Simulation summary

Formula, Case, Method, Remark, Reactant adsorption energy (negative if bound) [eV], Reaction energy ΔEr (product relative to isolated reactants) [eV]
"Si(100)-(2×1), with one Br on each dimer atom", "etch step (*Si)2(*SiBr)SiBr + HCl(g) → (*Si)2SiBrCl + *SiHBr (HCl breaking the Si-Si dimer bond), 1.18 nm² cell", rev-vdW-DF2//r2SCAN+rVV10, not checked against measurements, -0.18, 0.40